DFT results

With DFT-r2SCAN, we obtain for KRhTe₂ [P-3m1] a lowest Γ-point phonon frequency excluding acoustic modes (imaginary reported as negative) of 92.43 cm⁻¹.
Calculations on RbKS [P42/mmc] with PET-OMAD-S+D3(BJ) (machine-learned potential) yield a lowest Γ-point phonon frequency excluding acoustic modes (imaginary reported as negative) of 67.32 cm⁻¹, a κl,avg (300 K) of 2.150 W/m·K, a phonon thermal conductivity perpendicular to the c-axis at room temperature of 2.232 W/m·K, a lattice thermal conductivity parallel to c (300 K) of 1.986 W/m·K and a mean κ_lat of the monoisotopic crystal at room temperature of 2.156 W/m·K.
Calculations on AgBO₄Pb [I-4] with MACE-MPA-0 (machine-learned potential) yield a lowest Γ-point phonon frequency excluding acoustic modes (imaginary reported as negative) of 54.48 cm⁻¹.
In experiments on unstrained SnO2 (P42/mnm), the thermal conductivity is 0.302 W/(cm K) (ceramic, 310.5 K, 98 wt% SnO2, bulk density 6.56 g/cm3). In experiments on unstrained SnO2 (rutile, P42/mnm), the thermal conductivity is 55 W/(m K) (in the basal plane). In experiments on unstrained SnO2 (tetragonal, P42/mnm), the thermal conductivity is 51.4 W/(m K) (single crystal, along c, 298 K, laser flash). Calculations on rutile stannic oxide [P4₂/mnm] (+3.6% equibiaxial strain in (110)) with DFT-PBEsol yield a lowest Γ-point phonon frequency excluding acoustic modes (imaginary reported as negative) of 127.4 cm⁻¹, a κl,avg (300 K) of 21.80 W/m·K, a phonon thermal conductivity perpendicular to the c-axis at room temperature of 19.29 W/m·K, a lattice thermal conductivity parallel to c (300 K) of 26.82 W/m·K and a mean κ_lat of the monoisotopic crystal at room temperature of 22.52 W/m·K.